With the Bethe-Salpeter equation (on r2SCAN's bands), we obtain for Ba7Nb4MoO20 (P3m1) a S1 exciton binding energy (BSE) of 0.495 eV and a splitting between the lowest singlet and the first non-dark singlet of 372 meV. Calculations on sanmartinite (ZnWO4) with r2SCAN+U yield a density ρ of 7.91 g/cc and a decomposition energy ΔEd (compound minus competing phases) of -52 meV/atom. Measurements on it find a density of 7.87 g/cm³. Calculations on Pb8U3Te5O32 (P-1) with Boltzmann equation in r2SCAN yield a Wigner coherence term as a fraction of the total lattice thermal conductivity at 300 K (r2SCAN, Boltzmann transport) of 29.82 %, a κL,max/κL,min (r2SCAN, 300 K) of 1.14, a κ_lat along the lowest-conductivity axis (T = 300 K, r²SCAN) of 1.48 W/mK, an average frequency-normalised phonon broadening at 300 K at the r2SCAN level of 2.9 % and a Tr(κL)/3 at 300 K from DFT (r2SCAN) and the Boltzmann transport equation of 1.56 W/mK. With r²SCAN, we obtain for GaSiO3 (P-31m) a lattice thermal conductivity κa at 300 K from r2SCAN BTE calculations of 49.65 W/mK, a BTE-calculated b-direction phonon thermal conductivity κph at 300 K in r2SCAN of 49.65 W/mK, a κL along c at 300 K (r2SCAN-BTE) of 29.91 W/mK, a mean free path above which phonons carry half of the heat at 300 K (Boltzmann transport, r²SCAN) of 293.9 nm, a r2SCAN-BTE orientationally averaged lattice thermal conductivity at 300 K in the isotopically pure limit of 43.65 W/mK and a relative weight of four-phonon processes in the scattering of heat-conducting phonons at 300 K (r2SCAN Boltzmann transport) of 2.3 %.